DFT results

Crystal & Space group & Theory & Remark & ΔE$_{mix}$ vs. Cm GaAlP$_{2}$ and Cm GaAlSb$_{2}$ [meV atom⁻¹] \\
\hline
GaAlSbP & Cm & PBE+D3(BJ) & doubtful: it includes the strain energy of another functional's geometry & 59.94 \\